Simulation summary

amorphous HfO2 with 6.7×10¹⁴ OH/cm², reaction HfCl4 → HfCl3* + Cl* at a full inhibitor layer of methanethiol (bound by MeSH + OH* → CH3S* + H2O; 3.3 per nm²), less one molecule per cell,, surface cell area 1.19 nm² / rev-vdW-DF2//r2SCAN+rVV10 (remark: not checked against measurements; one patch of a glass that a learned potential made) / transition-state energy (relative to the separated reactants) -0.64 eV / shift of the transition-state energy by the inhibitor (inhibited less uninhibited surface, each at its best site) 1.12 eV / reaction energy (from the separated reactants to the adsorbed products) -1.11 eV
clean TiN(100) surface, reaction ZrCl4 → ZrCl3* + Cl* at a full inhibitor layer of aniline (bound by aniline → C6H6N* + ½ H2; 4.5 per nm²), surface cell area 1.78 nm² / optB88-vdW//r2SCAN+rVV10 (remark: not checked against measurements; other bonds change too; the inhibitors move aside, over an unknown barrier; the top may be a constrained point on the way into the layer) / transition-state energy (relative to the separated reactants) 1.16 eV / shift of the transition-state energy by the inhibitor (inhibited less uninhibited surface, each at its best site) 3.30 eV